First-principles data

| Crystal | Space group | Functional | Bulk modulus [GPa] |
|---|---|---|---|
| hexagonal CuGeSe₇Y₃ | P6₃ | r2SCAN+rVV10 | 61 |
| monoclinic Ga₂HgSe₃ | C2/m | r2SCAN | 21 |
| cubic AlFe₂Mo | Fm3̄m | r2SCAN | 158 |
| orthorhombic CuInSSe | I2₁2₁2₁ | r2SCAN+rVV10 | 71 |
| W3Al8 | C2/m | r2SCAN | 164 |
| trigonal SSb₃Te₂ | P3̄m1 | r2SCAN+rVV10 | 31 |
| rhombohedral BaF₆Sn | R3̄ | r2SCAN+rVV10 | 50 |
| orthorhombic KN₅ | Pnma | r2SCAN | 18 |